Na4FePtO6 (C2), at 300 K | r2SCAN+U | median free path of the heat carriers: 25 nm | median speed of heat-carrying phonons: 3.2 km s⁻¹ | median relaxation time τ of the heat carriers: 7.5 ps
stannite CZGSe, T/K = 300 | DFT-r2SCAN | median free path of the heat carriers: 170 nm | median speed of heat-carrying phonons: 2.4 km s⁻¹ | median relaxation time τ of the heat carriers: 69 ps
rhombohedral BiAsTeSe2 (R3m, No. 160), T/K = 300 | r2SCAN+rVV10 | median free path of the heat carriers: 23 nm | median speed of heat-carrying phonons: 1.6 km s⁻¹ | median relaxation time τ of the heat carriers: 13 ps
monoclinic CuNbO3 (P21/c, No. 14), T/K = 300 | DFT-r2SCAN | median free path of the heat carriers: 4.1 nm | median speed of heat-carrying phonons: 2.7 km s⁻¹ | median relaxation time τ of the heat carriers: 2.2 ps
rhombohedral Sr3ScCrO6 (R-3c, No. 167), T/K = 600 | r2SCAN+U | median free path of the heat carriers: 8.2 nm | median speed of heat-carrying phonons: 3.4 km s⁻¹ | median relaxation time τ of the heat carriers: 2.8 ps
1T-zirconium(IV) sulfide, T/K = 300 | r2SCAN+rVV10 | median free path of the heat carriers: 79 nm | median speed of heat-carrying phonons: 3.8 km s⁻¹ | median relaxation time τ of the heat carriers: 22 ps
Pa6NpN12 (R-3), at 600 K | DFT-r2SCAN | median free path of the heat carriers: 32 nm | median speed of heat-carrying phonons: 2.9 km s⁻¹ | median relaxation time τ of the heat carriers: 11 ps
tetragonal strontium cobalt vanadate (I41cd, No. 110), T/K = 600 | r2SCAN+U | median free path of the heat carriers: 5.7 nm | median speed of heat-carrying phonons: 2.7 km s⁻¹ | median relaxation time τ of the heat carriers: 2.4 ps
beta-zirconium monosilicide, T/K = 300 | DFT-r2SCAN | median free path of the heat carriers: 130 nm | median speed of heat-carrying phonons: 3.9 km s⁻¹ | median relaxation time τ of the heat carriers: 25 ps
monoclinic Pb2CdTeO6 (C2/c, No. 15), T/K = 300 | DFT-r2SCAN | median free path of the heat carriers: 11 nm | median speed of heat-carrying phonons: 1.8 km s⁻¹ | median relaxation time τ of the heat carriers: 5.9 ps
RbC4O2N2H3S (C2/m), at 300 K | DFT-r2SCAN | median free path of the heat carriers: 3.2 nm | median speed of heat-carrying phonons: 1.8 km s⁻¹ | median relaxation time τ of the heat carriers: 1.9 ps
orthorhombic K4EuP2S8 (Ibam, No. 72), T/K = 300 | r2SCAN+rVV10 | median free path of the heat carriers: 7.8 nm | median speed of heat-carrying phonons: 2.1 km s⁻¹ | median relaxation time τ of the heat carriers: 3.6 ps
NiU2O6 (P321), at 600 K | r2SCAN+U | median free path of the heat carriers: 26 nm | median speed of heat-carrying phonons: 2.3 km s⁻¹ | median relaxation time τ of the heat carriers: 9.5 ps
tetragonal tricalcium aluminate (I4/mmm, No. 139), T/K = 600 | DFT-r2SCAN | median free path of the heat carriers: 1.9 nm | median speed of heat-carrying phonons: 4.5 km s⁻¹ | median relaxation time τ of the heat carriers: 0.48 ps
monoclinic HfSi2O6 (C2/c, No. 15), T/K = 300 | DFT-r2SCAN | median free path of the heat carriers: 47 nm | median speed of heat-carrying phonons: 3.1 km s⁻¹ | median relaxation time τ of the heat carriers: 15 ps
FeP3O11 (C2/c), at 300 K | r2SCAN+U | median free path of the heat carriers: 16 nm | median speed of heat-carrying phonons: 2.6 km s⁻¹ | median relaxation time τ of the heat carriers: 7.9 ps
rhombohedral ZrSnO3 (R-3, No. 148), T/K = 600 | r2SCAN+rVV10 | median free path of the heat carriers: 50 nm | median speed of heat-carrying phonons: 3.1 km s⁻¹ | median relaxation time τ of the heat carriers: 18 ps
orthorhombic Y2SiO4S (Pbcm, No. 57), T/K = 600 | DFT-r2SCAN | median free path of the heat carriers: 6.4 nm | median speed of heat-carrying phonons: 3.1 km s⁻¹ | median relaxation time τ of the heat carriers: 2.2 ps
monoclinic SrCaYRuO6 (Pc, No. 7), T/K = 300 | DFT-r2SCAN | median free path of the heat carriers: 32 nm | median speed of heat-carrying phonons: 3.5 km s⁻¹ | median relaxation time τ of the heat carriers: 7.1 ps
rhombohedral Li7NbO6 (R3, No. 146), T/K = 300 | DFT-r2SCAN | median free path of the heat carriers: 19 nm | median speed of heat-carrying phonons: 4.4 km s⁻¹ | median relaxation time τ of the heat carriers: 4.4 ps
Ba3Zn5In2O11 (F-43m), at 600 K | DFT-r2SCAN | median free path of the heat carriers: 32 nm | median speed of heat-carrying phonons: 2.4 km s⁻¹ | median relaxation time τ of the heat carriers: 9.0 ps
Ti2ZnN MAX phase, T/K = 300 | DFT-r2SCAN | median free path of the heat carriers: 23 nm | median speed of heat-carrying phonons: 3.8 km s⁻¹ | median relaxation time τ of the heat carriers: 6.0 ps
orthorhombic BaGa4O7 (Pmn21, No. 31), T/K = 600 | DFT-r2SCAN | median free path of the heat carriers: 1.4 nm | median speed of heat-carrying phonons: 1.8 km s⁻¹ | median relaxation time τ of the heat carriers: 1.0 ps
monoclinic AsSBr (P21/c, No. 14), T/K = 300 | r2SCAN+rVV10 | median free path of the heat carriers: 9.7 nm | median speed of heat-carrying phonons: 1.4 km s⁻¹ | median relaxation time τ of the heat carriers: 6.7 ps